First-principles data

Within TASK, the (100) face of LuBiO4 (space group P21/c, No. 14) (7.6 Å thick) is found to have a CBM depth below vacuum of 4.35 eV.